{"compound": "Ga2Rh3La", "space_group": "P6/mmm", "method": "r²SCAN", "volume [Å3/atom]": 17.5}